Computed values

zinc-blende GaAs (space group F-43m), Co on Ga's site, charge -1, spin 3/2, about Td symmetry, nucleus: As with 1 Co at 2.42 Å and 3 Ga at 2.43 Å, 2.42 Å from the atom with the most spin, mean of 4 alike / DD-PBE0 on HSE06 geometries (remark: the isotropic part lacks core polarization) / ⁷⁵As isotropic hyperfine coupling constant a_iso: 46.2 MHz / axial hyperfine interaction parameter b for ⁷⁵As (where A∥ = a + 2b): 4.47 MHz